Calculated properties

Within DFT (r2SCAN), Ca3 Lu1 [Pm3̄m] is found to have a ΔH_f of 0.18 eV per atom.
Within DFT (r2SCAN), Al9 Ni2 Si2 Zr3 [I4/mmm] is found to have a volumetric elastic modulus of 123 GPa, a G-modulus of 73 GPa and a Young's modulus of elasticity of 183 GPa.
wolframite-type GaTaO₄ [P2/c] was studied in DFT (r2SCAN), where its theoretical density equals 8.22 g/cm^3 and its cohesion energy equals 6.38 eV per atom.
Within r²SCAN+rVV10, Na2SrGeSe4 [I-42m] is found to have a magnetic moment per atom of 0.00 Bohr magnetons per atom.
Ge1 In2 P2 [R3m] was studied in DFT (r2SCAN), where its magnetic moment per atom equals 0.00 Bohr magnetons per atom.
Within DFT (r2SCAN), Ni1 Si1 Zr1 [Pnma] is found to have a G-modulus of 108 GPa and a Young's modulus of elasticity of 267 GPa.
Within r²SCAN+rVV10, Be2 O7 P2 [C2/m] is found to have a magnetic moment per atom of 0.00 Bohr magnetons per atom.
Pr2NiCrO6 [P21/c] was studied in r²SCAN+U (remark: 4f moments left out), where its maximum atomic magnetic moment μ_max equals 1.76 Bohr magnetons, its magnetization equals 0.40 T and its ferromagnetic stabilization energy relative to the lowest competing magnetic order equals 12 meV per magnetic atom.
Within HSE06+D3, of the electrons alone, at long wavelengths, Al1 Cl1 O1 [Pmmn] is found to have a refr. index of 1.711 and a birefringence of 0.125.
As2 Cs2 Zr1 [Ibam] was studied in r²SCAN+rVV10, where its ΔH_f equals -0.89 eV per atom.
Al3 Ir3 Si4 [Im3̄m] was studied in DFT-PBE, where its ΔH_f equals -0.64 eV per atom.
Mn1 S2 [R3̄m] was studied in r²SCAN+rVV10, where its magnetic moment per atom equals 0.00 Bohr magnetons per atom.